| crystal | symmetry | system | functional | calculated band gap [eV] | experiment |
|---|---|---|---|---|---|
| monoclinic AuBrCl | P2_1/m, no. 11 | - | HSE03 | 0.00 | - |
| tetragonal ordered Zr4Al0.5Ga0.5 | P4/m, no. 83 | - | HSE06 hybrid DFT | 0.00 | - |
| trigonal ZrTl2F6 | P-3m1, no. 164 | under biaxial strain of +2% in the (0001) plane | HISS | 6.49 | - |
| orthorhombic AuKRbAs | Ama2, no. 40 | at 1.5 GPa | DD-RSH-CAM | 2.05 | - |
| Heusler InCu2Sc | - | under biaxial strain of +1% in the (001) plane | DFT (PBEsol) | 0.00 | - |
| trigonal ZrHf2Li3Se6 | P-31m, no. 162 | - | r2SCAN meta-GGA | 0.00 | - |
| rhombohedral AgPt3PdSr | R3m, no. 160 | - | HSE06 hybrid DFT | 0.00 | - |
| rhombohedral MgCN2 | R-3m, no. 166 | under biaxial strain of +2% in the (0001) plane | Hartree-Fock | 12.38 | - |
| In2B3P2Sb3 | Imm2 | - | HSE06 hybrid DFT | 0.00 | - |
| rock-salt ZnO | - | applied [110]–[001] shear of +1.8% | GLLB-SC | 2.22 | unstrained ZnO (P63mc): band gap = 3.35 eV (300 K) |
| Sc5Co4Ni | P4/mmm | +2.4% uniaxial strain along [100], other dimensions held | HISS | 0.00 | - |
| cubic FeRuTiSc | F-43m, no. 216 | - | AM05+SOC | 0.00 | - |
| monoclinic In4TlRb3Se4 | Cm, no. 8 | - | HSE06 hybrid DFT | 0.19 | - |
| tetragonal ordered In0.5Al0.5Sb | P-4m2, no. 115 | under biaxial strain of -1.6% in the (001) plane | HSE06 hybrid DFT | 1.20 | - |
| trigonal ordered HgS0.375Se0.125Te0.5 | P3m1, no. 156 | - | HSE06 hybrid DFT | 0.00 | - |
| trigonal SnTi2Se6 | P-3m1, no. 164 | - | rVV10 | 0.00 | - |
| triclinic Sn2PtPdS8 | P-1, no. 2 | under biaxial strain of +2.4% in the (100) plane | r²SCAN+D3(BJ) | 0.55 | - |
| tetragonal InCd2AuS4 | I-42m, no. 121 | - | HSE06 hybrid DFT | 1.13 | - |
| monoclinic Sb4O2S2TeSe | Cm, no. 8 | - | SCAN | 0.84 | - |
| orthorhombic La2Mg | Cmcm, no. 63 | under biaxial strain of -0.5% in the (001) plane | HSE06 hybrid DFT | 0.00 | - |
| monoclinic ordered AgBSe0.5Te1.5 | C2, no. 5 | under biaxial strain of -1.5% in the (001) plane | DFT-LDA | 0.75 | - |
| hexagonal NaTe | P6_3/mmc, no. 194 | - | vdW-DF3-opt1 | 0.16 | - |
| rhombohedral CrAuS2 | R-3m, no. 166 | under biaxial strain of -2% in the (10-10) plane | r²SCAN50 | 4.47 | - |
| In4AlPAs4 | R3m | -2% uniaxial strain along [11-20] | PBEsol0 | 1.51 | - |